crystal	space group	case	theory	result
trigonal nickel selenide NiSe	P3̄m1	-	DFT-LDA	density of states within about 0.4 eV of the Fermi level 0.848 states/eV per atom
trigonal ZrTaS₂Te₂	P3m1	neutral Ta_Zr, periodic cell with 24 atoms	r2SCAN+D3(BJ)	density of states within about 0.4 eV of the Fermi level 0.507 states/eV per atom
trigonal tantalum tungsten molybdenum nitride Ta₂WMoN₄	P3m1	-	DFT-LDA	density of states within about 0.4 eV of the Fermi level 0.301 states/eV per atom
tetragonal VIrRh₂ intermetallic	P4/mmm	neutral Cᵢ, periodic cell with 32 atoms	DFT (PBEsol)	density of states within about 0.4 eV of the Fermi level 0.708 states/eV per atom
A15 Nb₃Ge	-	-	MN12-L	density of states within about 0.4 eV of the Fermi level 1.062 states/eV per atom
tetragonal Ti₂Ir₂In intermetallic	P4/mbm	neutral In_Ti, periodic cell with 30 atoms	r2SCAN meta-GGA	density of states within about 0.4 eV of the Fermi level 0.572 states/eV per atom
tetragonal La₂Ga₂Sn intermetallic	P4/mbm	-	r2SCAN meta-GGA	density of states within about 0.4 eV of the Fermi level 0.527 states/eV per atom
cubic VRh₃ intermetallic	Pm3̄m	Fe_V, 25% Fe doping	MS-PBEl	density of states within about 0.4 eV of the Fermi level 0.710 states/eV per atom; spin polarisation near the Fermi level 8.77 %; net spin moment of the cell 4.008 μB; largest spin moment on one atom 3.335 μB
tetragonal Ti₂Pt₂Pd intermetallic	P4/mbm	-	DFT (PBEsol)	density of states within about 0.4 eV of the Fermi level 0.725 states/eV per atom
tetragonal lanthanum yttrium manganese silicide LaYMn₄Si₄	P4/mmm	-	SCAN+rVV10	density of states within about 0.4 eV of the Fermi level 0.562 states/eV per atom; spin polarisation near the Fermi level -34.91 %; largest spin moment on one atom 2.486 μB
rhombohedral Ag₂CuAl₂ intermetallic	R3̄m	neutral v_Al, periodic cell with 35 atoms	DFT (PBEsol)	density of states within about 0.4 eV of the Fermi level 0.324 states/eV per atom
TaMo3Se8	Pm	Fe substituting for Mo (site 3 of 3), 1 in 6	HSE06 hybrid DFT	density of states within about 0.4 eV of the Fermi level 0.043 states/eV per atom
VNi12Sb3	P4/mmm	Al substituting for Ni (site 5 of 5), 4.17% Al	DFT (PBEsol)	density of states within about 0.4 eV of the Fermi level 0.838 states/eV per atom
trigonal Ba₃Sn₈Bi intermetallic	P3m1	Pb_Sn (next to 6 Sn), 4.17% Pb doping	r2SCAN meta-GGA	density of states within about 0.4 eV of the Fermi level 0.417 states/eV per atom
La2RuPt3As4	P-4m2	neutral La-on-Pt antisite (4-fold site), 30-atom cell	DFT (PBEsol)	density of states within about 0.4 eV of the Fermi level 0.453 states/eV per atom
Nb2WMoSe8	P3m1	-	rVV10	density of states within about 0.4 eV of the Fermi level 0.419 states/eV per atom